DFT results

monoclinic Pr₄Na₂O₂Cl₉ (P2₁/m), T/K = 300 / r2SCAN / cubic force at classical thermal amplitudes (% of harmonic): 20 / percent 4-phonon contribution to τ⁻¹ of heat-carrying phonons: 15 / percentage contribution of tunneling to thermal conductivity: 41
tetragonal TiMnCu₂S₄ (I4̄2m) / r2SCAN (remark: without LO-TO splitting) / maximum zone-center phonon frequency (no LO-TO splitting): 405 cm-1